First-principles data

According to PBE0-D3(BJ)//ωB97X-D3(BJ), the gas-phase ion-pair formation e⁻ + Si(OMe)3 → Si(OMe)2⁺ + OCH3⁻ + e⁻ (remark: not checked against measurements) has a thermochemical threshold energy at 0 K of 9.81 eV.